At the r2SCAN+rVV10 with HSE06 band edges level, the Pb self-interstitial in α-lead monoxide (remark: further charges may be stable) shows an unpaired-electron count n$_{unp}$ at a net charge of +2 of 0.00, an unpaired-electron count n$_{unp}$ at a net charge of 0 of 2, an unpaired-electron count n$_{unp}$ at a net charge of -1 of 1 and an unpaired-electron count n$_{unp}$ at a net charge of -2 of 0.00. At the HSE06 level, Ga-site vanadium in orthorhombic InGa$_2$N$_3$ in Cmc2$_1$ (remark: further charges may be stable) shows a double donor level (2+/+) above E$_v$ of 1.01 eV, a double donor level (2+/+) below E$_c$ of 1.15 eV, a donor level (+/0) above E$_v$ of 1.83 eV and a donor ionization energy (+/0) of 0.33 eV. According to r2SCAN, a statistically disordered mixed crystal of Sc$_{0.75}$Y$_{0.25}$B$_{12}$ in Fm$\bar{3}$m has a formation energy from the elements of -0.24 eV atom⁻¹. According to r2SCAN with HSE06 band edges, Zn-site Eu in monoclinic Zn$_2$Si$_2$As$_3$P in C2 (in the growth environment that most promotes this defect) has a formation energy E$_f$ of the defect with charge +1 for a Fermi level at the top of the valence band of 1.80 eV, a formation energy E$_f$ of the defect with charge 0 for a Fermi level at the top of the valence band of 2.27 eV, a formation energy E$_f$ of the defect with charge -1 for a Fermi level at the top of the valence band of 4.14 eV and a formation energy E$_f$ of the defect with charge -2 for a Fermi level at the top of the valence band of 6.18 eV. At the r2SCAN+rVV10 with HSE06 band edges level, Te vacancy in Hg3BeTe4 in I-42m (remark: further charges may be stable) shows a transition level (2+/0) above E$_v$ of 0.17 eV, a transition level (2+/0) below E$_c$ of 0.69 eV, a transition level (0/2−) above E$_v$ of 0.69 eV and a transition level (0/2−) below E$_c$ of 0.17 eV. At the r2SCAN+rVV10 with HSE06 band edges level, a Li interstitial defect in tetragonal tin tetrafluoride in I4/mmm (in the growth environment that most promotes this defect) (remark: further charges may be stable) shows a formation energy (E$_F$ = E$_g$/2) of -0.88 eV. At the r2SCAN with HSE06 band edges level, a H interstitial defect in orthorhombic cesium tetrafluoroantimonate(III) in Pbam shows a transition level (+/−) above E$_v$ of 3.27 eV and a transition level (+/−) below E$_c$ of 2.58 eV. According to r2SCAN with HSE06 band edges, Mg on the Te site in monoclinic Sr$_2$MgTeO$_6$ in C2/m (remark: further charges may be stable) has a double acceptor level (−/2−) above E$_v$ of 1.93 eV, a double acceptor level (−/2−) below E$_c$ of 2.66 eV, a transition level (3−/4−) above E$_v$ of 2.85 eV and a transition level (3−/4−) below E$_c$ of 1.74 eV. According to r2SCAN with HSE06 band edges, an As vacancy in monoclinic Na$_3$Cd$_2$AsO$_6$ in C2/m has a full width at half maximum of the emission band at room temperature for electron capture at charge 0 of 0.47 eV. According to r2SCAN, the (310) surface of CaC2 in I4/mmm (ending in half a plane of CaC2 over CaC2) has a mean of the two principal surface stresses (tension positive) of 0.6 N/m. According to r2SCAN with HSE06 band edges, an O vacancy in titanite-type CaGe$_2$O$_5$ in C2/c (Wyckoff position 4e (0, 0.07, 0.25), at the chemical potential limit most favorable to the defect) (remark: further charges may be stable) has a formation energy E$_f$ of the defect with charge +2 for a Fermi level at the top of the valence band of -3.99 eV, a formation energy E$_f$ of the defect with charge +1 for a Fermi level at the top of the valence band of -1.01 eV, a formation energy E$_f$ of the defect with charge 0 for a Fermi level at the top of the valence band of 1.80 eV, a formation energy E$_f$ of the defect with charge -1 for a Fermi level at the top of the valence band of 5.94 eV and a formation energy E$_f$ of the defect with charge -2 for a Fermi level at the top of the valence band of 10.07 eV. At the r2SCAN level, the trigonal Ba$_6$PdAg(10$\bar{1}$0) surface in P$\bar{3}$1c (Ba$_4$Ag-terminated, with Ba$_4$Pd$_2$ beneath) shows a surface energy σ of 0.35 J/m2. According to r2SCAN with HSE06 band edges, interstitial Zn in MgZn3S4 in I-42m (in the growth that favours it most) has a formation energy E$_f$ of the defect with charge +2 for a Fermi level at the top of the valence band of -1.76 eV and a formation energy E$_f$ of the defect with charge 0 for a Fermi level at the top of the valence band of 3.87 eV. At the r2SCAN level, the (10-10) surface of C40 TaGe2 in P6422 (ending in half a plane of Ta over 2 Ge) shows a surface energy σ of 1.63 J/m2. According to r2SCAN with HSE06 band edges, Bi-site Sn in orthorhombic SrBiO$_2$Br in Cmcm (in the growth environment that most promotes this defect) has a formation energy (E$_F$ = E$_g$/2) of 0.98 eV. At the r2SCAN+U level, the (011) surface of ScMoO4 in Pbcn (ending in O over O and 2 O) shows a surface energy σ of 1.12 J/m2. According to r2SCAN, the hexagonal HoHg$_3$(10$\bar{1}$1) surface in P6$_3$/mmc (terminated by 2 Hg, with HoHg beneath) has a mean of the two principal surface stresses (tension positive) of 1.6 N/m. At the r2SCAN with HSE06 band edges level, monoclinic CuAuSe$_4$ in P2$_1$/m shows a p-type doping limit above the VBM of -0.36 eV and an n-type pinning energy below the conduction band minimum of -0.28 eV. At the HSE06 level, Ga-site Mg in orthorhombic gallium vanadate in Cmcm (remark: further charges may be stable) shows a donor level (+/0) above E$_v$ of 0.36 eV, a donor ionization energy (+/0) of 4.40 eV, an acceptor ionization energy (0/−) of 0.55 eV and an acceptor level (0/−) below E$_c$ of 4.21 eV. According to HSE06, O-site N in tetragonal lithium scandate in I4$_1$/amd has a triple donor level (3+/2+) above E$_v$ of 0.55 eV, a triple donor level (3+/2+) below E$_c$ of 5.21 eV, a transition level (2+/0) above E$_v$ of 1.46 eV, a transition level (2+/0) below E$_c$ of 4.30 eV, an acceptor ionization energy (0/−) of 2.14 eV and an acceptor level (0/−) below E$_c$ of 3.61 eV. According to r2SCAN+rVV10, the (10-1) surface of C14H9CuNO5 in P21 (ending in CuO2H2 over C2H, from the bulk band edges) has an electron affinity χ of 4.04 eV. At the r2SCAN with HSE06 band edges level, N on O's site in BeO in P42/mnm shows an unpaired-electron count n$_{unp}$ at a net charge of +1 of 2, an unpaired-electron count n$_{unp}$ at a net charge of 0 of 1 and an unpaired-electron count n$_{unp}$ at a net charge of -1 of 0.00. At the r2SCAN+rVV10 with HSE06 band edges level, Sr-site La in orthorhombic Sr$_2$MgBiSb in Cmc2$_1$ (Wyckoff position 4a at (0, 0.03, 0), chemical potentials most favourable to the defect) shows a formation energy (E$_F$ = E$_g$/2) of 0.19 eV. According to r2SCAN, the hexagonal Ba$_3$Al$_5$(10$\bar{1}$0) surface in P6$_3$/mmc (terminated by half a plane of Ba, with 2 Al beneath) has a vertical relaxation of surface barium (negative towards the centre of the slab) of -0.38 Å. At the r2SCAN+rVV10 level, rhombohedral ZrHTeI in R3m shows a ΔE$_{hull}$ of 0.0 meV per atom, an atomization energy per atom of 4.03 eV atom⁻¹, a ρ$_{calc}$ of 6.26 g cm⁻³ and a ΔE$_f$ with SOC of -0.955 eV atom⁻¹. According to r2SCAN, a random alloy of GaP0.5As0.5 in P63mc has a heat of mixing of 5.9 meV per atom, a solid-solution interaction parameter W of 0.047 eV per shared site, a ρ$_{calc}$ of 4.75 g cm⁻³ and a relative volume deviation from Vegard's law of -0.1 %. According to r2SCAN with HSE06 band edges, O-site F in M'-type yttrium tantalate (4g (0.25, 0.08, 0.6), in the defect's most favourable growth limit) (remark: further charges may be stable) has a formation energy (E$_F$ = E$_g$/2) of -0.73 eV. According to r2SCAN+rVV10 with HSE06 band edges, Se-site I in orthorhombic GeAsSe in Pnna (in the growth environment that most promotes this defect) (remark: further charges may be stable) has a formation energy (E$_F$ = E$_g$/2) of 1.58 eV. According to r2SCAN, Ti-site Mg complexed with Ti-site Mg in anatase titania (remark: the host may rearrange around Mg_Ti–Mg_Ti(-1)) has a transition level (−/4−) above E$_v$ of 0.78 eV. At the r2SCAN+rVV10 with HSE06 band edges level, Cl on S's site in Al4(P2S6)3 in C2 (site 4c at 0.08 0.02 0.76, in the growth that favours it most) (remark: further charges may be stable) shows a formation energy E$_f$ of the defect with charge +1 for a Fermi level at the top of the valence band of -0.33 eV, a formation energy E$_f$ of the defect with charge 0 for a Fermi level at the top of the valence band of 1.48 eV and a formation energy E$_f$ of the defect with charge -1 for a Fermi level at the top of the valence band of 3.28 eV. According to r2SCAN+rVV10 with HSE06 band edges, the Rb self-interstitial in cubic rubidium hexachloroplatinate(IV) in Fm$\bar{3}$m (in the growth environment that most promotes this defect) (remark: further charges may be stable) has a formation energy (E$_F$ = E$_g$/2) of 1.85 eV. At the r2SCAN+rVV10 with HSE06 band edges level, N-site S in triclinic CdCON$_2$H$_4$Cl$_2$ in P$\bar{1}$ (2i site at (0.48, 0.06, 0.8)) shows a transition level (+/−) above E$_v$ of 3.26 eV and a transition level (+/−) below E$_c$ of 1.99 eV.